gas-phase ion-pair formation e⁻ + MoOCl(OtBu) → MoO(OtBu)⁺ + Cl⁻ + e⁻ by r²SCAN-D4//ωB97X-D3(BJ) (remark: not checked against measurements) → thermochemical reaction threshold ΔE(0 K) 8.30 eV
bare Ag(111), ordered monolayer of the carboxylic acid C5H10O2 (R-COOH → RCOO* + ½ H2, R = butyl) by rev-vdW-DF2 (remark: not checked against measurements; a small difference, which magnifies errors) → differential reaction energy per molecule from 3.97 to 4.63 molecules/nm² (negative = favorable) 0.1 eV, differential reaction energy per molecule from 4.63 to 5.56 molecules/nm² (negative = favorable) -0.9 eV
amorphous indium-zinc oxide (1:1 In:Zn), O atom (bonded to 1 In and 3 Zn; 3.61 Å from the defect) at interstitial H (charge -1; as a hydroxyl; nearest metals Zn at 2.5 Å, Zn at 2.6 Å, Zn at 2.7 Å, In at 2.8 Å and Zn at 3.0 Å) by DFT-r2SCAN (remark: such values missed their lab check; a learned potential made the glass; it may ionize in a larger cell; metals trap two of the electrons, and in HSE06 such forms are almost never as stable as charge +1; includes a lasting rearrangement of the glass; the sign means little, as η is near 1) → ¹⁷O QCC (C_Q) -2.08 MHz, EFG tensor asymmetry 0.91
W [Im-3m], step along [001] on the (110) surface, unreconstructed, one layer high, from the vicinal (750) surface with terraces 13.4 Å wide by DFT-PBEsol (remark: the same calculation in r2SCAN+rVV10 missed its lab check) → formation energy per step-edge period 934 meV, ledge energy per unit length 295.9 meV/Å